| Formula | Space group | Case | Theory | Remark | Result |
|---|---|---|---|---|---|
| SrMg2Bi2 | C2/m | (100) surface, 9.8 Å film | PBEsol+D3(BJ) | - | work function 3.93 eV |
| Gd2Te3(100) surface | Pnma, #62 | 17.9 Å thick layer | HSE06 | - | magnetic moment per atom 2.80 Bohr magnetons per atom |
| Ca3Al2O6 | I4/mmm | (101) surface, 7.2 Å film | r²SCAN+D4 | - | calculated E_gap 3.50 eV |
| CaMgScIn | F-43m, #216 | Y-on-Sc substitution, 1 of 8 replaced | HSE06 | - | electronic DOS in a window of about ±0.4 eV centered on the Fermi energy 0.486 states/eV per atom |
| Sr5Pb3F | Fmmm, #69 | P-on-F substitution, 1 of 4 replaced | vdW-DF3-opt1 | doubtful: it includes the strain energy of another functional's geometry | substitutional energy 5.23 eV |
| Pt3Ni4Ge4 | P3m1, #156 | - | MS-PBEl | - | electronic DOS in a window of about ±0.4 eV centered on the Fermi energy 0.453 states/eV per atom |
| Ni2AuSn2Sb2(10-11) surface | R-3m, #166 | 7.3 Å thick layer | r2SCAN | - | calculated E_gap 0.00 eV |
| TaS2 | R-3m, #166 | Ag-on-Ta substitution, 1 of 8 replaced | r²SCAN+rVV10 | - | electronic DOS in a window of about ±0.4 eV centered on the Fermi energy 0.448 states/eV per atom |
| rock-salt ThC | - | B-on-C substitution, 1 of 16 replaced | r2SCAN | - | lattice constant a 5.372 Å; mean dopant–neighbour distance over the 6 closest atoms 2.729 Å; change in average atomic volume 0.537 % |
| Sc3Ag4Ge2 | P31m, #157 | neutral missing Ag atom (9-fold site), 27-atom simulation cell | PBEsol | - | electronic DOS in a window of about ±0.4 eV centered on the Fermi energy 0.529 states/eV per atom |
| TiAl3 | I4/mmm, #139 | Mg-on-Ti substitution (site 1 of 2), 25% Mg doping | r2SCAN | - | electronic DOS in a window of about ±0.4 eV centered on the Fermi energy 0.408 states/eV per atom |
| Cd2Zn4S2Te3Se | C2, #5 | - | LDA | doubtful: it includes the strain energy of another functional's geometry | ΔH_f -0.39 eV/atom |